DFT results

Formula, System, Theory, Remark, Fermi-level-independent charge state in the band gap of amorphous InGaZnO4 [e]
Sn_Ga-H complex near the a-HfO2/a-InGaZnO4 interface, "d_int = 2.4 Å (in a-InGaZnO4, from interface #2)", HSE06, one site in one model; shallow levels aren't counted, 2
regular Si atom (as a self-trapping site) near the interface of amorphous SiO2 on amorphous InGaZnO4 (model 2), "4-coordinated site (all O) in amorphous SiO2, 6.1 Å away from interface 2", HISS, one site in one model; shallow levels aren't counted, 0.00
Al on Ga's site near the interface of amorphous Al2O3 on amorphous InGaZnO4, "4.0 Å into the amorphous InGaZnO4 from interface 1, at a site bonded to 4 O", HSE06, one site in one model; shallow levels aren't counted, 0.00